Simulation summary

PBE+MBD-FI predicts that ReNF5 (space group P-1) (scheme: MBD-FI, parts: molecules) has a V_atom (PBE+MBD-FI) of 15.67 Å³ per atom and a lattice energy calculated with PBE and the MBD-FI dispersion correction of 78.0 kJ/mol.